First-principles data

LiGe2N3 (Cmc21) | a calculation of effective masses (r2SCAN on HSE06's structure, without spin-orbit coupling) | smallest principal effective mass of holes 1.19 mₑ | largest principal effective mass of holes 5.55 mₑ | splitting between the top two valence bands at the VBM 0.06 eV | minimum energy separation to the next conduction band for states near the CBM 1.84 eV | minimum energy spacing between the highest and second-highest valence bands near the band edge 0.00 eV
In2ZnSe4 (P21/m) | a calculation of effective masses (r2SCAN on HSE06+D3's structure, without spin-orbit coupling) | smallest principal effective mass of holes 0.38 mₑ | largest principal effective mass of holes 3.29 mₑ | splitting between the top two valence bands at the VBM 0.22 eV | minimum energy separation to the next conduction band for states near the CBM 0.50 eV | minimum energy spacing between the highest and second-highest valence bands near the band edge 0.04 eV
Ac4O5Te (P-3m1) | a calculation of effective masses (r2SCAN on HSE06's structure, without spin-orbit coupling) | smallest principal effective mass of holes 0.65 mₑ | splitting between the top two valence bands at the VBM 0.00 eV | minimum energy separation to the next conduction band for states near the CBM 1.04 eV | minimum energy spacing between the highest and second-highest valence bands near the band edge 0.00 eV
ZrCuKSe3 (Cmcm) | a calculation of effective masses (r2SCAN on HSE06's structure, without spin-orbit coupling) | smallest principal effective mass of holes 0.21 mₑ | largest principal effective mass of holes 12.66 mₑ | splitting between the top two valence bands at the VBM 0.31 eV | minimum energy separation to the next conduction band for states near the CBM 0.00 eV | minimum energy spacing between the highest and second-highest valence bands near the band edge 0.24 eV | r2SCAN mean effective mass m* of the heavier carrier type 0.71 mₑ
TlAuO2 (Cmcm) | r²SCAN | smallest principal effective mass of holes 0.78 mₑ | splitting between the top two valence bands at the VBM 0.36 eV | minimum energy separation to the next conduction band for states near the CBM 0.00 eV | r2SCAN minimum direct VB1–VB2 splitting near the VBM 0.30 eV
cubic perovskite HfPbO3 | a calculation of effective masses (r2SCAN on HSE06's structure, without spin-orbit coupling) | smallest principal effective mass of holes 1.40 mₑ | largest principal effective mass of holes 1.40 mₑ | splitting between the top two valence bands at the VBM 0.46 eV | minimum energy separation to the next conduction band for states near the CBM 1.84 eV | minimum energy spacing between the highest and second-highest valence bands near the band edge 0.00 eV
LuBiS2I2 (Pmmn) | r2SCAN+D4 | smallest principal effective mass of holes 0.22 mₑ | splitting between the top two valence bands at the VBM 0.25 eV | electron effective mass averaged in the layer plane 0.20 mₑ
Zn2P2Se6 (P-31c) | a calculation of effective masses (r2SCAN on HSE06+D3's structure, without spin-orbit coupling) | smallest principal effective mass of holes 0.47 mₑ | largest principal effective mass of holes 43.04 mₑ | splitting between the top two valence bands at the VBM 0.00 eV | minimum energy separation to the next conduction band for states near the CBM 0.36 eV | minimum energy spacing between the highest and second-highest valence bands near the band edge 0.00 eV | splitting between the spin-up and spin-down conduction band minima 0.00 eV
SnSr3Se2S2 (Fmm2) | r²SCAN | smallest principal effective mass of holes 0.15 mₑ | largest principal effective mass of holes 8.93 mₑ | m*_DOS,h 0.67 mₑ | splitting between the top two valence bands at the VBM 1.96 eV | minimum energy spacing between the highest and second-highest valence bands near the band edge 1.84 eV | energy separation between the VBM and the opposite-spin valence band edge 0.00 eV
Al2ZnS4 (Fd-3m) | a calculation of effective masses (r2SCAN on HSE06's structure, without spin-orbit coupling) | smallest principal effective mass of holes 0.75 mₑ | largest principal effective mass of holes 0.75 mₑ | splitting between the top two valence bands at the VBM 0.39 eV | min[E_CB2(k) − E_CB1(k)] for k near the CBM (r2SCAN) 0.00 eV | minimum energy spacing between the highest and second-highest valence bands near the band edge 0.00 eV | splitting between the spin-up and spin-down conduction band minima 0.00 eV
CdSrO2 (R-3m) | a calculation of effective masses (r2SCAN on HSE06's structure, without spin-orbit coupling) | smallest principal effective mass of holes 1.25 mₑ | largest principal effective mass of holes 1.52 mₑ | splitting between the top two valence bands at the VBM 0.08 eV | minimum energy separation to the next conduction band for states near the CBM 4.24 eV | minimum energy spacing between the highest and second-highest valence bands near the band edge 0.00 eV
LiCa4B3N6 (Im-3m) | a calculation of effective masses (r2SCAN on HSE06's structure, without spin-orbit coupling) | smallest principal effective mass of holes 0.86 mₑ | largest principal effective mass of holes 0.86 mₑ | splitting between the top two valence bands at the VBM 0.00 eV | min[E_CB2(k) − E_CB1(k)] for k near the CBM (r2SCAN) 0.90 eV | minimum energy spacing between the highest and second-highest valence bands near the band edge 0.00 eV